According to PBEsol, Ga2Al2N3As (space group P3m1) (+3% biaxial strain in the (0001) plane) (remark: without LO-TO splitting) has a top optical phonon of 681 cm-1.

According to PBEsol0, Al2In3P2As3 (space group R3m, rhombohedral) has a computed band gap of 2.12 eV.